Y4NiGe8 (Pmm2) by r2SCAN => E_f -0.7 eV/atom
monoclinic Be2Sn2SbP3 (C2) by r2SCAN => E_f -0.2 eV/atom
tetragonal Sc4Pb2O (I4/mmm) by PBEsol => E_f -1.2 eV/atom
monoclinic CaAgSi2 (P21/m) by r2SCAN => E_f -0.3 eV/atom
tetragonal CrNi8 (I4/mmm) by r2SCAN+rVV10 => E_f 0.0 eV/atom
CdPo (F-43m) by r2SCAN+rVV10 => E_f -0.3 eV/atom
orthorhombic SrMg5Si2 (Immm) by r2SCAN => E_f -0.2 eV/atom
orthorhombic Y2TiSnO7 (Imma) by r2SCAN => E_f -3.2 eV/atom
Ti5Te4 (I4/m) by r2SCAN+rVV10 => E_f -0.8 eV/atom
tetragonal CaSnF4 (P4/mmm) by r2SCAN => E_f -3.2 eV/atom
orthorhombic Cd2ZnS3 (Imm2) by r2SCAN => E_f -0.9 eV/atom
zinc-blende ZnSe (F-43m) by r2SCAN+rVV10 => E_f -0.8 eV/atom [lab value: formation enthalpy = -163 kJ/mol (298 K)]